Calculated properties

Formula  Space group  Functional  Result
AlPd5Ti  P4/mmm, no. 123  r2SCAN meta-GGA  mean Bader charge (Ti) 1.59 e; mean Bader charge (Pd) -0.72 e; mean Bader charge (Al) 1.99 e
BBa2Pt6Sn  R-3m, no. 166  r2SCAN meta-GGA  mean Bader charge (Ba) 1.32 e; mean Bader charge (Pt) -0.59 e; mean Bader charge (Sn) 0.64 e; mean Bader charge (B) 0.26 e
platinum diselenide (PtSe2)  Pbca, no. 61  r2SCAN+rVV10  mean Bader charge (Pt) 0.01 e; mean Bader charge (Se) -0.01 e
As7ClCuPS7  P2_1/c, no. 14  r2SCAN+rVV10  mean Bader charge (Cu) 0.53 e; mean Bader charge (As) 0.49 e; mean Bader charge (P) 0.96 e; mean Bader charge (S) -0.61 e; mean Bader charge (Cl) -0.66 e
Ga4Rh2RuY  R-3m, no. 166  r2SCAN meta-GGA  mean Bader charge (Y) 1.70 e; mean Bader charge (Ru) -0.60 e; mean Bader charge (Rh) -0.96 e; mean Bader charge (Ga) 0.20 e
BCuTi  Cmcm, no. 63  r2SCAN meta-GGA  mean Bader charge (Ti) 1.49 e; mean Bader charge (Cu) -0.43 e; mean Bader charge (B) -1.06 e
AgPdScZn  F-43m, no. 216  r2SCAN meta-GGA  mean Bader charge (Sc) 1.63 e; mean Bader charge (Pd) -1.06 e; mean Bader charge (Ag) -0.67 e; mean Bader charge (Zn) 0.11 e
GeLa2Pd3  Fmmm, no. 69  r2SCAN meta-GGA  mean Bader charge (La) 1.60 e; mean Bader charge (Pd) -0.90 e; mean Bader charge (Ge) -0.50 e
C4H5N3O2  P2_1/c, no. 14  r2SCAN+rVV10  mean Bader charge (C) 1.07 e; mean Bader charge (H) 0.19 e; mean Bader charge (O) -1.18 e; mean Bader charge (N) -0.94 e
Au2InY2  P4/mbm, no. 127  r2SCAN meta-GGA  mean Bader charge (Y) 1.76 e; mean Bader charge (Au) -1.58 e; mean Bader charge (In) -0.36 e
AlIn2Sc  P4/mmm, no. 123  r2SCAN meta-GGA  mean Bader charge (Sc) 1.35 e; mean Bader charge (In) -0.60 e; mean Bader charge (Al) -0.14 e
Fe3Ni2Ir  Cmmm  r2SCAN meta-GGA  mean Bader charge (Fe) 0.45 e; mean Bader charge (Ni) -0.27 e; mean Bader charge (Ir) -0.82 e
Ga2PtSiSr  Imm2, no. 44  r2SCAN meta-GGA  mean Bader charge (Sr) 1.37 e; mean Bader charge (Pt) -1.33 e; mean Bader charge (Ga) 0.03 e; mean Bader charge (Si) -0.10 e
Ba4BrI2Ir  P2/m, no. 10  r2SCAN+rVV10  mean Bader charge (Ba) 1.19 e; mean Bader charge (Ir) -2.13 e; mean Bader charge (I) -0.87 e; mean Bader charge (Br) -0.88 e
CaCeCu2Ge2  P-3m1  r2SCAN meta-GGA  mean Bader charge (Ca) 1.42 e; mean Bader charge (Ce) 1.51 e; mean Bader charge (Cu) -0.40 e; mean Bader charge (Ge) -1.06 e
Au2Zr  P6/mmm, no. 191  r2SCAN meta-GGA  mean Bader charge (Zr) 1.53 e; mean Bader charge (Au) -0.76 e
GaMg2Si  P2_1/m, no. 11  r2SCAN meta-GGA  mean Bader charge (Mg) 1.57 e; mean Bader charge (Ga) -1.33 e; mean Bader charge (Si) -1.82 e
Sr2InO3F  P4/nmm  r2SCAN meta-GGA  mean Bader charge (Sr) 1.62 e; mean Bader charge (In) 1.92 e; mean Bader charge (O) -1.43 e; mean Bader charge (F) -0.88 e
BiCaO6Sb  P-31c, no. 163  r2SCAN meta-GGA  mean Bader charge (Ca) 1.68 e; mean Bader charge (Bi) 2.61 e; mean Bader charge (Sb) 3.03 e; mean Bader charge (O) -1.22 e
GaLi3O4Rb2  Ibam, no. 72  r2SCAN meta-GGA  mean Bader charge (Rb) 0.83 e; mean Bader charge (Li) 0.88 e; mean Bader charge (Ga) 1.75 e; mean Bader charge (O) -1.51 e
Ba3Pd2Au3  Cmcm  r2SCAN meta-GGA  mean Bader charge (Ba) 1.31 e; mean Bader charge (Pd) -0.69 e; mean Bader charge (Au) -0.86 e
C11H11ClN2O3  P-1, no. 2  r2SCAN+rVV10  mean Bader charge (C) 0.40 e; mean Bader charge (H) 0.08 e; mean Bader charge (O) -1.04 e; mean Bader charge (N) -0.92 e; mean Bader charge (Cl) -0.26 e
tricopper silicide (Cu3Si)  C2/m, no. 12  r2SCAN meta-GGA  mean Bader charge (Cu) -0.01 e; mean Bader charge (Si) 0.04 e
CeCs2O4Sr  P2/m, no. 10  r2SCAN meta-GGA  mean Bader charge (Cs) 0.79 e; mean Bader charge (Sr) 1.57 e; mean Bader charge (Ce) 2.27 e; mean Bader charge (O) -1.36 e